Crystal & Symmetry & Case & Theory & Remark & Result \\
\hline
ordered Ge$_{0.3125}$Si$_{0.6875}$ & P1, triclinic & interstitial hydrogen & r2SCAN meta-GGA & may include the filling of a band & binding energy of one added H atom -1.69 eV \\
Pd$_{14}$AgSb & P4/mmm, tetragonal & interstitial hydrogen & r2SCAN meta-GGA & - & binding energy of one added H atom 0.18 eV; volume that one added H atom takes up 4.0 Å³; change of the cell's net moment with one H atom added 0.00 μB \\
Ni$_5$B$_2$ & C2/c, monoclinic & interstitial hydrogen & r2SCAN meta-GGA & - & binding energy of one added H atom -0.02 eV; volume that one added H atom takes up 1.8 Å³; change of the cell's net moment with one H atom added 0.00 μB \\
YPdZn & P$\bar{6}$2m, hexagonal & interstitial hydrogen & r2SCAN meta-GGA & - & binding energy of one added H atom 0.32 eV; volume that one added H atom takes up 3.7 Å³; change of the cell's net moment with one H atom added 0.00 μB \\